DFT results

NiPdGe₂ [Pmn2₁, orthorhombic] by DFT-LDA => average DOS within approximately ±0.4 eV of the Fermi level 0.321 states/eV per atom
Hf₂Ti₃Rh [R-3m, rhombohedral] by WC => average DOS within approximately ±0.4 eV of the Fermi level 1.221 states/eV per atom
Ca₆AuAg [I4/mmm, tetragonal], neutral point defect Arᵢ, calculated in a cell of 32 atoms by r²SCAN+SOC => average DOS within approximately ±0.4 eV of the Fermi level 0.804 states/eV per atom
MnRh₃Zn₄ [P4/mmm, tetragonal] by GGA-PBEsol => average DOS within approximately ±0.4 eV of the Fermi level 0.597 states/eV per atom, spin polarization near the Fermi level -15.41 %, maximum site-projected spin moment 3.192 μB